First-principles data

interstitial C defect in the near-interface region of a SiO₂/4H-SiC(112̄0) stack, in a-SiO₂, 2.5 Å from interface 2, bonded to 2 O + 1 Si for q = +2 and 2 O + 1 Si for q = -2 by HSE06 (remark: one site in one model; includes a wider rearrangement of the stack; its rebonding leaves an atom further out short of a bond; the defect moves or rebonds away from this site; this method missed its lab check) => effective correlation energy U (negative for negative-U behavior), charge state 0 1.92 eV